Computed values

HfO4Zr in Pc, tantalum substituting for hafnium, polar orthorhombic phase, Hf and Zr in alternate (001) planes, charge -2, spin 1/2, about C1 symmetry, nucleus: Ta with 6 O at 2.06 to 2.36 Å, part of the defect and with the most spin
functional: r²SCAN on HSE06 geometries
remark: transition-metal guests' couplings missed their lab check; this charge is never the stable one; the orbital term is left out, and may be large; the isotropic part lacks core polarization; in a test radical the isotropic part was over 25% off the all-electron value
axial component b of the ¹⁸¹Ta hyperfine tensor (A∥ = A_iso + 2b): 34.9 MHz

o-HfO2 in Pca2_1, lanthanum substituting for hafnium complexed with tantalum substituting for hafnium, charge -1, spin 1/2, about C1 symmetry, nucleus: Ta with 7 O at 1.94 to 2.26 Å, part of the defect and with the most spin
functional: DD-PBE0 on HSE06 geometries
remark: transition-metal guests' couplings missed their lab check; the electron may be partly the host's own; the orbital term is left out, and may be large; the isotropic part lacks core polarization
axial component b of the ¹⁸¹Ta hyperfine tensor (A∥ = A_iso + 2b): 75.1 MHz